DFT results

crystal	system	method	remark	lattice thermal conductivity at 300 K (with only the defect's force-constant change) [W/(m K)]
β-SiC	substitutional tantalum impurity at the carbon site, 1×10²⁰ cm⁻³ defects in the +3 charge state, Ta displaced on relaxation into an interstitial–vacancy-like pair, without phonon–carrier scattering	r2SCAN + T-matrix and Boltzmann transport	this method missed its lab check on dopants that give free carriers; the defect's scattering is probably a little low; may not be converged in the phonon mesh	193